First-principles data

When Sc5Bi4Te (I4/m) is calculated with r²SCAN+rVV10, the mean Bader atomic volume of scandium is 12.7 Å³, the mean Bader atomic volume of bismuth is 40.5 Å³ and the mean Bader atomic volume of tellurium is 38.9 Å³.
When Fe2Pd9Sb (P4/mmm, No. 123) is calculated with r2SCAN, the mean Bader atomic volume of iron is 10.9 Å³, the mean Bader atomic volume of palladium is 15.7 Å³ and the mean Bader atomic volume of antimony is 16.9 Å³.
When WRh8 (I4/mmm) is calculated with r2SCAN, the mean Bader atomic volume of tungsten is 12.4 Å³ and the mean Bader atomic volume of rhodium is 14.1 Å³.
We ran r2SCAN on ZrAu2Zn (Pmmn) and found that its mean Bader atomic volume of zirconium is 13.2 Å³, its mean Bader atomic volume of gold is 22.3 Å³ and its mean Bader atomic volume of zinc is 13.3 Å³.